HSE06 gives CuBe22BSe24 [P-42m] a net spin moment of 0.00 μB/atom.